Simulation summary

monoclinic MgHg3SSe2Te (Cm)
functional: PBEsol0
calculated minimum direct band gap: 1.282 eV